DFT results

GGA-PBEsol predicts that a nanosheet of nickel oxide has a net magnetic moment of 0.5 μB/atom.
HSE gives chromium tantalate (space group Cmmm, No. 65) (-2% equibiaxial strain in (001)) a net magnetic moment of 0.5 μB/atom.
PBE+U gives Li2WCo3O8 (space group Cc) a net magnetic moment of 0.0 μB/atom.
optB88-vdW predicts that the Cu-Rh-Pt compound Cu2RhPt (space group P3m1, No. 156) has a net magnetic moment of 0.1 μB/atom.
HSE06+D3(BJ)-ATM gives titanium vanadium oxide (TiVO4) (space group Cmmm, No. 65) a net magnetic moment of 0.2 μB/atom.
GGA-PBEsol predicts that the Mn-Co-Ga-Sn compound Mn3Co6Ga2Sn (space group P-3m1, No. 164) has a net magnetic moment of 1.1 μB/atom.
optB88-vdW predicts that manganese iron silicide (Mn3FeSi4) (space group R3, No. 146) has a net magnetic moment of 0.3 μB/atom.
r²SCAN gives MnZn3Cr8O16 (space group C222) a net magnetic moment of 0.2 μB/atom.
GGA-PBEsol predicts that B2 MnPd (space group Pm-3m, No. 221) (remark: not the ground state) has a net magnetic moment of 2.2 μB/atom.
revTPSS gives nickel cobalt nitride (Ni3CoN) (space group R3m, No. 160) a net magnetic moment of 0.2 μB/atom.
GGA-PBE gives the Ni-Co-Al compound NiCoAl (space group F-43m, No. 216) (-2.25% equibiaxial strain in (001)) (remark: doubtful) a net magnetic moment of 0.4 μB/atom.
GGA-PBE gives manganese iron germanide (MnFeGe2) (space group P2_1, No. 4) a net magnetic moment of 0.8 μB/atom.